Calculated properties

We ran r2SCAN on the (001) monoclinic Mo₉W₂ surface (No. 12) (film thickness 10.9 Å) and found that its surface energy is 3.51 J/m2. When the point defect K_Ba in tetragonal Ba₂F₂O₂Pd (No. 139) (on 1 of 10 sublattice sites) is calculated with BLYP, the density of states within about 0.4 eV of the Fermi level is 0.482 states/eV per atom. When the point defect Cd_In (next to 2 As and 2 Sb) in monoclinic Al₃As₄In₃Sb₂ (No. 3) (on 1 of 6 sublattice sites) is calculated with r2SCAN, the lattice constant a is 5.993 Å, the lattice constant b is 5.989 Å, the lattice constant c is 9.657 Å, the mean distance from the doped site to its 4 nearest neighbours is 2.723 Å and the change in volume per atom is -0.405 %. We ran HSE06 on the (010) orthorhombic Fe₂MnNi₃ surface (No. 38) (film thickness 5.2 Å) and found that its net moment is 2.12 μB/atom. When the (001) rutile O₂Ti surface (No. 136) (film thickness 7.4 Å) is calculated with LDA (remark: doubtful: it includes the strain energy of another functional's geometry), the surface energy is 2.14 J/m2. In experiments on O2Ti (rutile, P42/mnm), the mean surface energy is 2.2 J/m² (surface enthalpy). We ran r2SCAN on orthorhombic Mg₇SeTe₇Zn (No. 25) and found that its bulk modulus is 40 GPa. When the point defect N_C (site 4 of 4) in trigonal ordered Ta₁.₇₅Nb₀.₂₅C (No. 156) (on 1 of 16 sublattice sites) is calculated with LDA (remark: doubtful: it includes the strain energy of another functional's geometry), the substitution energy is -1.57 eV. When Ti2Pt2InSb (I-42d) is calculated with PBEsol, the volume is 19.4 Å³/atom.